CsCu$_{3}$O$_{2}$ (P$\bar{3}$m1)
functional: r²SCAN+rVV10
crystal density: 4.88 g cm⁻³
decomposition energy (negative if stable): 3 meV per atom
cohesion energy: 3.96 eV per atom

I$_{5}$MgY (I4/m)
functional: r²SCAN+rVV10
crystal density: 4.44 g cm⁻³
decomposition energy (negative if stable): 95 meV per atom
cohesion energy: 3.27 eV per atom

PbSb2O6-type SrSb2O6 (P-31m)
functional: r²SCAN
crystal density: 5.42 g cm⁻³
decomposition energy (negative if stable): -104 meV per atom
cohesion energy: 4.74 eV per atom

Cu$_{2}$MgSn$_{2}$Zr (P$\bar{4}$m2)
functional: r²SCAN
crystal density: 6.71 g cm⁻³
decomposition energy (negative if stable): -3 meV per atom
cohesion energy: 3.91 eV per atom
total density of states (TDOS) at E$_{F}$: 0.20 per eV per atom

Cs$_{2}$F$_{6}$Pd (Fm$\bar{3}$m)
functional: r²SCAN
crystal density: 4.41 g cm⁻³
decomposition energy (negative if stable): -70 meV per atom
cohesion energy: 3.53 eV per atom

Al$_{7}$Cu$_{2}$Y$_{3}$ (R$\bar{3}$m)
functional: r²SCAN
crystal density: 4.41 g cm⁻³
decomposition energy (negative if stable): -8 meV per atom
cohesion energy: 4.31 eV per atom
total density of states (TDOS) at E$_{F}$: 0.40 per eV per atom

PPd$_{4}$PtSb (P4/mmm)
functional: r²SCAN
crystal density: 11.56 g cm⁻³
decomposition energy (negative if stable): 39 meV per atom
cohesion energy: 4.44 eV per atom
total density of states (TDOS) at E$_{F}$: 0.61 per eV per atom

AlNi$_{2}$Zr (Fm$\bar{3}$m)
functional: PBE
crystal density: 6.80 g cm⁻³
decomposition energy (negative if stable): -14 meV per atom
cohesion energy: 5.40 eV per atom
total density of states (TDOS) at E$_{F}$: 0.84 per eV per atom

rhombohedral K2LiAlF6 (R-3m)
functional: r²SCAN
crystal density: 3.04 g cm⁻³
decomposition energy (negative if stable): -29 meV per atom
cohesion energy: 4.70 eV per atom
experiment: K2LiAlF6 (high-temperature form, P3m1): density = 2.996 g/cm³ (single crystal, directly measured density)

O$_{3}$SSi$_{2}$ (Ima2)
functional: r²SCAN+rVV10
crystal density: 2.16 g cm⁻³
decomposition energy (negative if stable): 46 meV per atom
cohesion energy: 5.98 eV per atom

Heusler Co$_{2}$HfSn
functional: r²SCAN
crystal density: 11.45 g cm⁻³
decomposition energy (negative if stable): -61 meV per atom
cohesion energy: 5.16 eV per atom
total density of states (TDOS) at E$_{F}$: 0.18 per eV per atom
experiment: density = 11.56 g/cm³ (AlCu2Mn type, X-ray density)

HfIrSn (P$\bar{6}$2m)
functional: r²SCAN
crystal density: 14.28 g cm⁻³
decomposition energy (negative if stable): 43 meV per atom
cohesion energy: 6.33 eV per atom
total density of states (TDOS) at E$_{F}$: 0.17 per eV per atom

BaCaH$_{6}$Li$_{2}$ (R3)
functional: r²SCAN
crystal density: 2.87 g cm⁻³
cohesion energy: 2.70 eV per atom

BMoNi (Pnma)
functional: r²SCAN
crystal density: 8.98 g cm⁻³
decomposition energy (negative if stable): 15 meV per atom
cohesion energy: 5.90 eV per atom
total density of states (TDOS) at E$_{F}$: 0.59 per eV per atom

cubic Cl$_{3}$RbSr
functional: r²SCAN
crystal density: 2.58 g cm⁻³
decomposition energy (negative if stable): 69 meV per atom
cohesion energy: 3.84 eV per atom

BrNa$_{3}$O$_{4}$W (P6$_{3}$mc)
functional: r²SCAN
crystal density: 3.56 g cm⁻³
cohesion energy: 4.84 eV per atom

Mg$_{3}$Rh$_{8}$Sn$_{3}$Tl$_{4}$ (I4/mmm)
functional: r²SCAN
crystal density: 10.84 g cm⁻³
decomposition energy (negative if stable): 27 meV per atom
cohesion energy: 4.14 eV per atom
total density of states (TDOS) at E$_{F}$: 0.29 per eV per atom

zirconium(I) iodide (ZrI) (R$\bar{3}$m)
functional: optB86b-vdW
crystal density: 6.27 g cm⁻³
decomposition energy (negative if stable): 52 meV per atom
total density of states (TDOS) at E$_{F}$: 0.20 per eV per atom

CaNaP$_{2}$Pd$_{2}$ (Pmc2$_{1}$)
functional: r²SCAN
crystal density: 4.80 g cm⁻³
decomposition energy (negative if stable): 45 meV per atom
cohesion energy: 3.84 eV per atom
total density of states (TDOS) at E$_{F}$: 0.53 per eV per atom

Pb$_{5}$Sn$_{4}$Te$_{10}$ (R$\bar{3}$m)
functional: r²SCAN
crystal density: 7.21 g cm⁻³
decomposition energy (negative if stable): 20 meV per atom
cohesion energy: 2.98 eV per atom
total density of states (TDOS) at E$_{F}$: 0.51 per eV per atom

InIrSn (Fddd)
functional: r²SCAN
crystal density: 11.75 g cm⁻³
decomposition energy (negative if stable): 76 meV per atom
cohesion energy: 4.48 eV per atom
total density of states (TDOS) at E$_{F}$: 0.38 per eV per atom

Tb$_{2}$CH$_{2}$ (P$\bar{3}$m1)
functional: r²SCAN
crystal density: 7.77 g cm⁻³
total density of states (TDOS) at E$_{F}$: 0.059 per eV per atom

Re53Sn (R32)
functional: PBEsol
crystal density: 20.99 g cm⁻³
total density of states (TDOS) at E$_{F}$: 0.79 per eV per atom

delafossite CuAlO2 (R-3m)
functional: r²SCAN+rVV10
crystal density: 5.18 g cm⁻³
decomposition energy (negative if stable): -25 meV per atom
cohesion energy: 5.72 eV per atom
experiment: density = 5.104 g/cm³ (rhombohedral, X-ray)

TbScP2 (R-3m)
functional: r²SCAN
crystal density: 5.28 g cm⁻³
decomposition energy (negative if stable): 21 meV per atom
total density of states (TDOS) at E$_{F}$: 0.09 per eV per atom

Ac$_{2}$Pt (R$\bar{3}$m)
functional: r²SCAN
crystal density: 9.11 g cm⁻³
decomposition energy (negative if stable): 5 meV per atom
cohesion energy: 5.14 eV per atom
total density of states (TDOS) at E$_{F}$: 0.88 per eV per atom

LaNi$_{2}$Si$_{2}$ (I4/mmm)
functional: r²SCAN+rVV10
crystal density: 6.43 g cm⁻³
decomposition energy (negative if stable): -12 meV per atom
cohesion energy: 5.52 eV per atom
total density of states (TDOS) at E$_{F}$: 0.71 per eV per atom

vanadium monoarsenide (VAs) (Cmcm)
functional: r²SCAN
crystal density: 6.39 g cm⁻³
decomposition energy (negative if stable): -101 meV per atom
cohesion energy: 4.43 eV per atom
total density of states (TDOS) at E$_{F}$: 0.29 per eV per atom
experiment: VAs (Pnma): density = 6.28 g/cm³

TaOCl2 (P2/m)
functional: r²SCAN+rVV10
crystal density: 5.11 g cm⁻³
decomposition energy (negative if stable): 15 meV per atom
cohesion energy: 5.60 eV per atom

NbS2I2 (P-1)
functional: r²SCAN+rVV10
crystal density: 4.73 g cm⁻³
cohesion energy: 3.95 eV per atom

Ge$_{2}$S$_{3}$Tl$_{2}$ (R$\bar{3}$m)
functional: r²SCAN+rVV10
crystal density: 6.56 g cm⁻³
decomposition energy (negative if stable): 154 meV per atom
cohesion energy: 3.42 eV per atom
total density of states (TDOS) at E$_{F}$: 0.01 per eV per atom

CsIr$_{2}$Si$_{2}$ (Fddd)
functional: r²SCAN
crystal density: 8.94 g cm⁻³
cohesion energy: 5.26 eV per atom
total density of states (TDOS) at E$_{F}$: 0.506 per eV per atom